Simulation summary

## ordered Hg₀.₅Zn₀.₅Se (P3m1), neutral missing selenium atom (site 6 of 8), 48-atom supercell, elemental reference states
MACE-MPA-0 (machine-learned potential) results
ΔEf: 1.81 eV

## CdHg4As2I4 (P21), neutral As vacancy (site 1 of 2), 44-atom cell, from the pure elements
PBEsol results
ΔEf: 1.80 eV

## Co1 Ge2 Pt1 (P2₁/m), neutral antisite cobalt on the platinum sublattice, 32-atom supercell, elemental reference states
LDA results
remark: doubtful: it includes the strain energy of another functional's geometry
ΔEf: 0.85 eV

## Mg2SeTe (R3m), neutral Se vacancy, 52-atom cell, from the pure elements
r2SCAN results
ΔEf: 4.68 eV

## Cd1 S1 Se1 Zn1 (P3m1), neutral antisite zinc on the cadmium sublattice (next to 4 Se), 48-atom supercell, elemental reference states
r2SCAN+D4 results
ΔEf: -0.36 eV

## Cr1 Rh2 Se4 (P-1), neutral missing selenium atom (4-fold site), 28-atom supercell, elemental reference states
r2SCAN results
ΔEf: 2.34 eV

## Nb2WMoSe8 (P3m1), neutral Se vacancy (site 4 of 8), 36-atom cell, from the pure elements
rev-vdW-DF2 results
remark: doubtful: it includes the strain energy of another functional's geometry
ΔEf: 3.48 eV

## Bi1 O8 Sb1 Y2 (Cmmm), neutral missing oxygen atom (next to 1 Sb and 2 Y), 24-atom supercell, elemental reference states
SevenNet-l3i5 (machine-learned potential) results
ΔEf: 2.20 eV

## As1 In4 P2 Sb1 (P-4m2), neutral antisite phosphorus on the antimony sublattice, 32-atom supercell, elemental reference states
r2SCAN+SOC results
ΔEf: -0.37 eV

## Ge2 Mn2 Yb1 (I4/mmm), neutral missing ytterbium atom, 25-atom supercell, elemental reference states
AM05 results
remark: doubtful: it includes the strain energy of another functional's geometry
ΔEf: 3.62 eV

## Si5 Sr3 (P31m), neutral missing silicon atom (8-fold site), 48-atom supercell, Si-rich conditions
HSE06 results
remark: doubtful: it includes the strain energy of another functional's geometry
ΔEf: 0.63 eV

## Hf4 S4 Se6 Ti1 (P3m1), neutral selenium interstitial, 45-atom supercell, elemental reference states
r2SCAN+rVV10+SOC results
remark: doubtful: it includes the strain energy of another functional's geometry
ΔEf: 1.91 eV

## ScIr2Ga4 (R-3m), neutral Ga vacancy (11-fold site), 49-atom cell, from the pure elements
SevenNet-l3i5 (machine-learned potential) results
ΔEf: 1.31 eV

## ordered MoS₁.₇₅Te₀.₂₅ (P3m1), neutral missing molybdenum atom (site 4 of 4), 36-atom supercell, elemental reference states
MACE-MPA-0+D3(BJ) (machine-learned potential) results
ΔEf: 2.93 eV

## Al1 As4 Ga2 In1 (I-4), neutral antisite gallium on the aluminum sublattice, 32-atom supercell, elemental reference states
PBEsol results
ΔEf: 0.25 eV

## Br2 H1 K1 (P6₃/mmc), neutral missing bromine atom, 32-atom supercell, elemental reference states
HSE06 results
ΔEf: 3.38 eV